DFT results

According to r²SCAN, RhMgSc3 in C2/m has a theoretical band gap of 0.00 eV.